First-principles data

bare copper(111), reaction SiH2(NEt2)2 → SiH(NEt2)2* + H* (SiH2(NEt2)2 = bis(diethylamino)silane), 1.48 nm² surface unit cell by optB88-vdW//r2SCAN+rVV10 (remark: r2SCAN+rVV10 missed its lab check on barriers) => activation barrier (from the adsorbed state) 0.11 eV, transition-state energy (relative to the separated reactants) -1.08 eV
gas-phase reaction Sn(SiMe3)Cl3 → SnCl3 + SiMe3 by a collision-limit estimate on CCSD(T)//PBE0-D3(BJ) (remark: not checked against measurements) => log10 of an upper bound on the high-pressure rate constant in s⁻¹ (200 °C) -14.8, log10 of an upper bound on the high-pressure rate constant in s⁻¹ (300 °C) -8.9, log10 of an upper bound on the high-pressure rate constant in s⁻¹ (400 °C) -4.7
the reaction SiH2* → SiH* + H* on Mo(321) by harmonic transition-state theory on optB88-vdW//rev-vdW-DF2 (remark: the same calculation in rev-vdW-DF2 missed its lab check on barriers; the saddle is mainly another motion than the bond's breaking) => log10 of the forward rate constant in s⁻¹ (200 °C) 10.9, log10 of the forward rate constant in s⁻¹ (300 °C) 11.3, log10 of the forward rate constant in s⁻¹ (400 °C) 11.5, log10 of the backward rate constant in s⁻¹ (300 °C, per site at unit coverages) 6.7
wurtzite aluminium nitride (P6_3mc, #186), vacancy–C defect pair (V_N–C_N), charge -1, spin 1/2, about Cs symmetry, nucleus: N with 4 Al at 1.87 to 1.90 Å, 1.9 Å from the atom with the most spin, mean of 2 alike by r2SCAN on HSE06 geometries (remark: in a test radical the isotropic part was over 25% off the all-electron value) => isotropic ¹⁴N hyperfine coupling a 16.3 MHz, axial ¹⁴N hyperfine coupling b (A∥ = a + 2b) 1.61 MHz
organosilicate glass (SiCOH) with 25% of its bridges as Si-CH2-Si (Si32C16O48H32 model), reaction Si-O + H2 → Si-H + H-O of one molecule with one Si-O bond, attack at the Si of one SiO4 unit, 1.62 Å bond picked for low final-state energy, leaving O shared by 2 Si with a bridging angle of 162° by r2SCAN on r2SCAN+rVV10 geometries (remark: barely checked against measurements; the glass is a bond-switching model; probably about 0.2 eV too low, to judge by coupled cluster on molecules) => transition-state energy (relative to the free gas and the empty glass) 2.46 eV, activation barrier (from the molecule's lowest state beside the bond) 2.46 eV
a-In–Ga–Zn–O with cation ratio In:Ga:Zn = 3:2:1, O atom (bonded to 3 In and 1 Ga; 3.32 Å from the defect) at an O vacancy (charge 0; the missing O was bonded to 2 In and 1 Ga; nearest metals In at 1.8 Å, In at 2.3 Å, Ga at 2.6 Å, Ga at 3.0 Å and Ga at 3.3 Å) by HSE06 on r2SCAN geometries (remark: such values missed their lab check; a learned potential made the glass; it may ionize in a larger cell) => quadrupole coupling C_Q of ¹⁷O -3.52 MHz
amorphous SiO2 with one OH group per six Si atoms (Si36O75H6 model), reaction Si-OH + H2O → Si-OH + H2O of one molecule with one Si-OH bond, one site selected for low TS energy, d(Si–O) = 1.61 Å, ∠Si–O–H = 120°, attacked Si with 4 O neighbors, leaving O with 1 H and 1 Si by r2SCAN on r2SCAN+rVV10 geometries (remark: not checked against measurements; the glass is a bond-switching model) => energy of the molecule beside the bond before it reacts (relative to the free gas and the empty glass) -0.66 eV
hydroxylated monoclinic ZrO2(001), with 7.5 bridging OH per nm², surface O atom (bonded to 2 Zr, and to Hf of the adsorbate; 0.3 Å below the adsorbate-free surface's top heavy atom) beside the adsorbed product of the step O-H* + HfCl4 → O-HfCl3* + HCl, coverage 0.93 per nm² by r2SCAN ΔSCF on r2SCAN+rVV10 geometries (remark: its lab check passed, but had no case like this; the product may have lower forms) => core-level O 1s binding energy (from the vacuum level of the adsorbate-free surface, calibrated to one measured line) 535.28 eV, core-level O 1s binding-energy shift (relative to the substrate's own line) 0.26 eV, initial-state part of the O 1s shift (relative to the substrate's own line) 0.08 eV, final-state (screening) part of the O 1s shift (relative to the substrate's own line) 0.18 eV
reaction Ru(dmbd)(CO)2* → Ru(CO)2* + dmbd* on Ru(0001), dmbd: 2,3-dimethylbutadiene by rev-vdW-DF2 (remark: this method puts whole depositions too far uphill) => reaction energy (each species adsorbed separately) -0.22 eV
low quartz (silicon dioxide), Ge–As defect pair (Ge_Si–As_Si), charge 0, spin 1/2, about C1 symmetry, nucleus: Ge with 4 O at 1.71 to 1.75 Å, part of the defect, 3.0 Å from the atom with the most spin by HSE06 (remark: this charge is never the stable one) => quadrupole coupling eQVzz/h of ⁷³Ge -11.6 MHz, field-gradient asymmetry η 0.72, net spin on the atom (in its Voronoi cell) -0.003 electrons, net s spin on the atom (in its PAW sphere) -0.003 electrons, net p spin on the atom (in its PAW sphere) -0.005 electrons
excess hydrogen atom in a-Ir45Ta55, individual cell, minimum-energy site, local environment: Ta at 1.90, 1.96, 2.09, 2.11 Å by r²SCAN (remark: a learned potential made the glass) => Bader charge of H -0.61 e, rough partial volume of H 1.4 Å³, largest displacement of a host atom (one of Ir) 0.12 Å
gas-phase reaction SiH3(NHtBu) → SiH2 + tBuNH2 by CCSD(T)//PBE0-D3(BJ) (remark: not checked against measurements) => activation enthalpy at 298 K (one step) 286.2 kJ/mol
amorphous In-Ga-Zn oxide (In:Ga:Zn = 3:1:2), O atom (bonded to 1 Ga and 3 Zn; 2.66 Å from the defect) at interstitial H (charge -1; as H on metal; nearest metals Zn at 1.8 Å, In at 1.9 Å, Zn at 2.5 Å, In at 2.7 Å and Ga at 3.3 Å) by LAK on r2SCAN geometries (remark: such values missed their lab check; a learned potential made the glass; usually not the lowest form at this charge; includes a lasting rearrangement of the glass) => quadrupole coupling C_Q of ¹⁷O -2.25 MHz
one Br dopant at a first-layer Rh lattice site of the Rh(111) slab, Br moves off-site on relaxation by rev-vdW-DF2 (remark: metastable, as the impurity lies lower away from the site) => height of Br above the clean surface's top atoms 1.69 Å, displacement of Br from the lattice site 2.03 Å, distance from Br to the nearest Rh 2.49 Å, Bader charge of Br -0.25 e, largest displacement of a host atom 0.05 Å
amorphous form of InGaZnO4, Ga atom (bonded to 4 O at 1.82 to 1.92 Å), quenched sample no. 3, free of defects by r²SCAN (remark: such values missed their lab check; a learned potential made the glass) => quadrupole coupling C_Q of ⁷¹Ga 24.6 MHz, field-gradient asymmetry η 0.39
bulk ZnO (P63mc) in which germanium occupies 2.78% of the zinc positions (impurity density 1.2×10²¹ cm⁻³), periodically repeated neutral dopants, lattice constants fixed at the undoped r2SCAN values, no SOC by r²SCAN (remark: not checked against measurements) => band velocity relative to the undoped band's (corrected for the array's band folding, at the Fermi surface) 0.99, spectral weight kept by the unfolded band (at the Fermi surface) 90 %, share of the band on Ge (at the Fermi surface) 4.1 %, share of the band on the replaced atom before doping (at the Fermi surface) 1.2 %
fluorine-on-oxygen substitutional defect in amorphous indium-gallium-zinc oxide (In:Ga:Zn molar ratio of 1:2:1), O site originally coordinated by three Ga atoms at 1.88, 1.93 and 1.98 Å by HISS (remark: a learned potential made the glass; not checked against measurements; one site in one model; includes a lasting rearrangement of the glass) => transition level below conduction band (+1/-1) -0.81 eV
hafnon (hafnium orthosilicate), Zn on the Hf site by DD-RSH-CAM (remark: this charge state isn't settled) => distance from the Zn atom to its nearest neighbour, O (charge +2) 1.85 Å, displacement of the Zn atom from the lattice site (charge +2) 0.63 Å, distance from the Zn atom to its nearest neighbour, O (charge +1) 1.87 Å, displacement of the Zn atom from the lattice site (charge +1) 0.42 Å, distance from the Zn atom to its nearest neighbour, O (charge 0) 2.00 Å, displacement of the Zn atom from the lattice site (charge 0) 0.35 Å
CF4 adsorption on hydroxylated hexagonal La2O3(0001), OH coverage 10.0 nm⁻², non-dissociative adsorption, θ = 0.83 nm⁻² by r2SCAN+rVV10 (remark: one of several forms of this termination; the surface is metastable, as it has a lower form) => shortest bond from adsorbate F to surface La 3.29 Å, largest change in C-F bond length on adsorption 0.005 Å
amorphous Ta2O5 with 4.7 OH per nm², reaction [C6H6N]* + MoCl5 → Cl* + [C6H6N]MoCl4 at a full inhibitor layer of aniline (bound by aniline + OH* → C6H6N* + H2O; 3.9 per nm²), less one molecule per cell,, 1.27 nm² cell by r2SCAN+rVV10 (remark: an unconfirmed saddle; one patch of a glass that a learned potential made; the slab has a lower form) => reacting Mo-N distance at the transition state 2.74 Å, reacting Cl-Ta distance at the transition state 2.65 Å, reacting Mo-Cl distance at the transition state 2.44 Å, reacting N-Ta distance at the transition state 2.08 Å
AlH(CH3)2F* → Al(CH3)2F* + H* on F-precovered, Al-terminated RuAl(100) (13.0 F/nm²), 1.07 nm² surface supercell by r2SCAN+rVV10//rev-vdW-DF2 (remark: this method puts whole depositions too far uphill; the surface itself rearranges; the layer rearranges into a higher form than its reference, and a lower one may exist; an adsorbed state may be short-lived) => reaction energy (each species adsorbed separately) -0.03 eV
Lu2Ni12As7 (P-6, #174), geometry optimized at the r²SCAN level by r2SCAN + SOC => product ρλ of resistivity and mean free path (constant mean free path, along a) 51.5 ×10⁻¹⁶ Ω m², product ρλ of resistivity and mean free path (constant mean free path, along c) 14.2 ×10⁻¹⁶ Ω m², product ρλ of resistivity and mean free path (constant mean free path, from the conductivity's mean over directions) 27.4 ×10⁻¹⁶ Ω m²
AlHI2* on Al/Rh-terminated RhAl(110) by detailed balance with unit sticking on RPBE//rev-vdW-DF2 (remark: the same calculation in rev-vdW-DF2 missed its lab check on binding energies; a bond is so stretched that an adsorbate may be little more than its pieces; some starts fell apart, so it may be short-lived) => log10 of the desorption rate constant in s⁻¹ (200 °C) -1.7, log10 of the desorption rate constant in s⁻¹ (300 °C) 1.5, log10 of the desorption rate constant in s⁻¹ (400 °C) 3.7
the aqueous conversion of [Co(C3H2O4)(H2O)4]⁺ (octahedral, singlet, ligand bound by 2 carboxyl O) to [Co(C3H3O4)(OH)(H2O)4]⁺ (octahedral, quintet, ligand bound by 1 carboxyl O, protonated at carboxyl O), balanced by liquid water; ligand, in any protonation state: malonate by PBE0-D3(BJ)/SMD//B3LYP-D4 with no outer waters (remark: not checked against measurements) => standard Gibbs energy change at 25 °C 14.2 kJ/mol